DFT results

With r²SCAN on r²SCAN+rVV10 geometries, we obtain for a surface Cu atom (bonded to 9 Cu, and to Sc of the adsorbate; level with the adsorbate-free surface's top heavy atom) beside intact adsorbed ScCp3 on bare Cu(111) (coverage 1.14 per nm²) (remark: partly dissociated, with a bond stretched by over 18%) a ground-state partial charge on Cu from Bader analysis of -0.19 e and a final-state partial charge on Cu from Bader analysis, including the charge of the core hole of 0.27 e.